formula, space group, case, method, remark, result
bcc Ga, Im-3m, -, GGA-PBE, doubtful, mean Fermi velocity 15.66 10⁵ m/s
cubic CoAl3, Pm-3m, uniaxially strained by -1.5% along [111], GGA-PBEsol, doubtful, "mean Fermi velocity 5.512 10⁵ m/s; uniaxial stress, positive in tension -2.965 GPa"